First-principles data

r²SCAN+rVV10 run on PtCoO2(0001) [R-3m] on Ca3SnO(110) [Pm-3m] finished: shortest nearest-neighbor distance across the interface = 2.21 Å, interfacial dipole energy = 5.70 eV
r²SCAN+rVV10 with HSE06 band edges run on Ba2TiO4(10-1) [P21/c]/ZrSe3(001) [P21/m] finished: valence band lineup (Ba2TiO4 measured from ZrSe3) = -0.59 eV, conduction band lineup (Ba2TiO4 measured from ZrSe3) = 4.23 eV
r²SCAN+rVV10 run on ZnGeAs2(100) [I-42d]/CdSnP2(100) [I-42d], fit 2 (remark: not checked against measurements) finished: valence band lineup (ZnGeAs2 measured from CdSnP2) = 0.39 eV, conduction band lineup (ZnGeAs2 measured from CdSnP2) = 0.15 eV
r²SCAN with HSE06 band edges run on AuSb2 contact to BAs(110) (remark: this method failed its lab check) finished: E_c − E_F at the interface = 1.47 eV, E_F − E_v at the interface = 0.29 eV